crystal	case	theory	remark	desorption energy of the gaseous product [eV]
pristine GaN(101̄0)	etch step *Ga + *NH2 + HF(g) → *Ga-F + NH3(g) (HF turning NH2 into NH3; once the site has reacted with 2 HF), 0.99 nm² slab model	HSE06-D3(BJ)//r2SCAN+rVV10	not checked against measurements; a better way to the gas may need less	1.93
amorphous SiO₂ with a surface Si-CH₃ density of 4.1 nm⁻²	etch step (*O)2Si(CH3)2 + HF(g) + H2O(g) → (*O)SiF(CH3)2 + *OH + H2O(g) (HF breaking the Si-O back bond, with H2O as the proton's relay), 1.45 nm² slab cell, reaction at the Si with starting bonds of 1.64 and 1.65 Å to O and 1.84 and 1.85 Å to C, of which the 1.65 Å one is cleaved	r2SCAN+rVV10	not checked against measurements; a better way to the gas may need less; may include the release of crowding strain; one patch of a glass that a learned potential made; one site of one small amorphous model	0.24
hydroxylated monoclinic HfO2(-111), with 2.3 terminal OH, 2.3 bridging OH and 2.3 H2O per nm²	reaction O-H* + SiMe3(NMe2) → O-SiMe3* + HNMe2 (first ligand exchange), lateral cell size 1.31 nm²	HSE06-D3(BJ)//r2SCAN+rVV10	not checked against measurements; includes a rearrangement after desorption; the by-product is still bonded	-0.35
β-Si₃N₄(0001) with mixed NH₂ (6.0 per nm²) and NH (6.0 per nm²) termination	reaction N-H* + HfCp(NMe2)3 → N-Hf(C5H5)(NMe2)2* + HNMe2 (first ligand exchange), lateral cell area of 1.50 nm²	r2SCAN+rVV10	not checked against measurements; includes a rearrangement after desorption	-0.43
Si(001)-(2×1):H	reaction H* + H* → H2(g) (recombinative desorption; both atoms leave one Ge atom) with both atoms from the first of two neighbouring top atoms that aren't dimerised (GeH-H and GeH-H), lateral cell area of 2.36 nm²	r2SCAN+rVV10	not checked against measurements; includes a rearrangement after desorption	-0.19